Computed values

ωB97M-V/SMD//B3LYP-D4 run on the aqueous cleavage of the Si-As bond of SiF3-AsH2 (a cluster model of arsenic-doped silicon) by OH⁻, 3 further explicit waters, etchant at 1 mol/L, associative path (remark: this method missed its lab check) finished: electronic energy of the fourth transition state relative to the separated reactants (H transfer) = -80.8 kJ/mol, electronic energy of the product complex relative to the separated reactants = -215.1 kJ/mol
ωB97M-V/SMD//B3LYP-D4 run on cleavage of the Si–N bond of the silicon nitride cluster model Si(NH2)2(OH)-NHSiH3 by H3PO4 in aqueous solution, 4 additional explicit water molecules, 1 M etchant, associative mechanism (remark: this method missed its lab check) finished: electronic energy of the fourth transition state relative to the separated reactants (H transfer) = -117.6 kJ/mol, electronic energy of the fourth intermediate relative to the separated reactants (adduct) = -124.6 kJ/mol, electronic energy of the fifth transition state relative to the separated reactants (2 H transfers) = -105.5 kJ/mol, electronic energy of the fifth intermediate relative to the separated reactants (adduct) = -172.7 kJ/mol, electronic energy of the sixth transition state relative to the separated reactants (Si-N breaks) = -137.8 kJ/mol, electronic energy of the product complex relative to the separated reactants = -176.5 kJ/mol